[HSE06] ZnMo2Ti3, (101) surface slab, slab thickness ca. 9 Å, Miller indices {310} referred to the underlying cubic lattice: E_vac − EF = 3.27 eV
[r2SCAN] BiMg5, (10-10) surface slab, approximately 8 Å in thickness, {11-20}-oriented in the parent hexagonal frame, cadmium in place of the outermost magnesium: E_vac − EF = 3.77 eV
[r2SCAN+SOC] AlY3N (space group Cmcm, #63), (110) surface, 13.6 Å thin film: E_vac − EF = 2.79 eV
[HSE06] MoWS2Se2, point defect Cl_S (next to 2 Mo and 1 W) in a sheet, 1-in-12 replacement (remark: doubtful): E_vac − EF = 3.85 eV
[vdW-DF-cx] ScNiSn (space group F-43m), (110) surface, 4.3 Å film: E_vac − EF = 3.86 eV
[MGGAC] CuMoZr2 (space group P4/mmm, #123), (110) surface, 4.7 Å thin film: E_vac − EF = 3.99 eV
[TASK] La3BiS2 (space group P-3m1), (11-20) surface, 8.6 Å film: E_vac − EF = 2.07 eV
[HSE06] Mg4ZrAg5 (space group P4/mmm), (110) surface, 8.9 Å film: E_vac − EF = 3.95 eV
[HSE06] BaPd2Au (space group R-3m), (10-10) surface, 8.0 Å film: E_vac − EF = 3.51 eV
[HSE06] SnLaSe (space group P4/nmm, #129), (100) surface, 16.7 Å thin film: E_vac − EF = 3.62 eV
[MS0] orthorhombic RuB2, (110) surface, 9.7 Å thin film: E_vac − EF = 5.22 eV
[HSE06] Y2ZrIr3 (space group P63/mmc), (10-10) surface, 9.8 Å film: E_vac − EF = 3.35 eV
[mBEEF] CoHfSi (space group I4/mmm, #139), (100) surface, 3.7 Å thin film: E_vac − EF = 4.57 eV
[HSE06] Po (space group R-3m, #166), (10-11) surface, 13.1 Å thin film: E_vac − EF = 4.61 eV
[PBEsol] Ga5InMg6 (space group C2/m, #12), (010) surface, 19.3 Å thin film: E_vac − EF = 3.82 eV
[HISS] Cu2Sb2Se5, sheet: E_vac − EF = 6.12 eV
[r2SCAN] Cu3AgRu2 (space group Amm2, #38), (110) surface, 4.4 Å thin film: E_vac − EF = 4.78 eV
[HSE06] In3CuAg3 (space group P63/mmc, #194), (0001) surface, 11.2 Å thin film: E_vac − EF = 4.25 eV
[HSE06] Mg4YAg (space group Pmma), (001) surface, 15.3 Å film: E_vac − EF = 3.32 eV
[r2SCAN] Au4PdCa5, (110) surface slab, around 8 angstroms thick, outermost gold swapped out for silver: E_vac − EF = 2.98 eV
[r2SCAN] Pd3Pt3Mo (space group P63/m, #176), (0001) surface, 9.0 Å thin film: E_vac − EF = 5.20 eV
[PBEsol] Ni4CaSi2 (space group P42/mnm, #136), (001) surface, 7.2 Å thin film: E_vac − EF = 4.00 eV
[HSE06] Ga3RuCa2 (space group P63/mmc, #194), (10-10) surface, 9.5 Å thin film: E_vac − EF = 2.65 eV
[r2SCAN-L] NiFeTi4 (space group Cmmm, #65), (100) surface, 8.4 Å thin film: E_vac − EF = 3.92 eV